Simulation summary

Al2Ga3As2Sb3(100) [I-4m2], 4.2 Å thin film; hybrid DFT (HSE06) (remark: doubtful: the cells may differ in a second way, such as a distortion that only some of them made, so their differences needn't come from the stated change); film thickness (nucleus to nucleus) 3.508 angstrom
Sn2AuCo [P-3m1], ruthenium atom occupying a cobalt lattice site (Ru_Co), 1 out of 9; DFT (r2SCAN); unit-cell edge length a 4.095 angstrom; lattice parameter c 5.355 angstrom; average distance from the dopant site to its 8 nearest neighbors 2.683 angstrom; relative variation of the volume per atom 0.908 %